Computed values

4H-silicon carbide, vacancy on the C sublattice complexed with a H interstitial defect ($\mathrm{V_{C}}$–$\mathrm{H_{i}}$), lowest-energy configuration for each charge state by DD-r2SCAN (remark: not checked against measurements) -> transition level ε(+1/0) measured from the VBM 2.13 eV, rate of change with pressure of E$_T$ − E$_V$ for the (+1/0) level 1 meV/GPa, ∂(E$_{CBM}$ − ε(+1/0))/∂P 2 meV/GPa
amorphous In-Zn oxide (In:Zn = 2:1), O atom (bonded to 3 In and 1 Zn; to 4 In without the defect; 3.62 Å from the defect) at interstitial H (charge +1; as a hydroxyl; nearest metals Zn at 2.4 Å, In at 2.7 Å, In at 2.7 Å, Zn at 2.8 Å and In at 2.9 Å) by r2SCAN (remark: such values missed their lab check; a learned potential made the glass; includes a lasting rearrangement of the glass) -> NQCC C_Q for ¹⁷O -1.25 MHz, η (EFG) 0.81
amorphous MoO3 with 4.1 OH per nm² (a model of molybdenum's native oxide), reaction Ru(EtCp)(NC4H4) → C11H12NRu* + H* (by C-H scission; Ru(EtCp)(NC4H4) = (ethylcyclopentadienyl)(pyrrolyl)ruthenium), 1.46 nm² cell, gas at 10 Pa by transition-state theory on HSE06-D3(BJ)//r2SCAN+rVV10 (remark: r2SCAN+rVV10 missed its lab check on sticking probabilities; an upper limit; from a constrained structure, not a true saddle; its electronic state is in doubt; one patch of a glass that a learned potential made; with estimated vibrations) -> log10[k(250 °C)/s⁻¹] for the adsorbed precursor state reacting -21.8
Pd_3 cluster adsorbed on Co(0001), lowest-energy isomer identified, without surface reaction by r2SCAN+rVV10 (remark: this method missed its lab check; this method wrongly makes the bulk metal magnetic) -> formation energy per metal atom (reference: bulk metal) 0.28 eV